Calculated properties

DFT (r2SCAN) gives V_As + H near the Al2O3/In0.5Ga0.5As(001) interface with cation termination (2.0 Å into the In0.5Ga0.5As from interface 1, the upper cation-terminated (001) face of In0.5Ga0.5As against Al2O3) (remark: one site in one model; the passivant doesn't stay bonded at the defect; includes a wider rearrangement of the stack; its depth differs with its charge; not checked against measurements) a binding energy of H relative to a free H atom (positive if bound), charge state +2 before and after binding of 3.31 eV.
HISS gives C_O-H complex near the a-Al2O3/a-In3GaZn2O8 interface (2.3 Å into the amorphous In3GaZn2O8 from interface 1) (remark: one site in one model; a nearby site is lower; a lower state of another sort isn't counted; includes a wider rearrangement of the stack; its depth differs with its charge; not checked against measurements) a binding energy of H relative to a free H atom (positive if bound), charge state +4 before and after binding of 1.17 eV.
DFT (r2SCAN) gives N_O-H complex near the a-SiO2/a-InGaZnO4 interface (3.0 Å into the amorphous InGaZnO4 from interface 1) (remark: one site in one model; includes a wider rearrangement of the stack; the passivant doesn't stay bonded at the defect; not checked against measurements) a binding energy of H relative to a free H atom (positive if bound), charge state +2 before and after binding of 4.08 eV.
DFT (r2SCAN) gives W on Ga's site with added H near the interface of amorphous HfO2 on amorphous InGaZnO4 (2.8 Å into the amorphous InGaZnO4 from interface 1) (remark: one site in one model; includes a wider rearrangement of the stack; an unsure charge correction; its depth differs with its charge; not checked against measurements) a binding energy Eb referenced to an isolated H atom, positive for a bound state, for the Fermi level at the valence band maximum of amorphous InGaZnO4 of 4.58 eV, an energy gain on capture of a free H atom (positive if bound), Fermi level at the centre of the a-InGaZnO4 gap of 3.82 eV and a binding energy of H relative to a free H atom (positive if bound), Fermi level at the CBM of amorphous InGaZnO4 of 3.07 eV.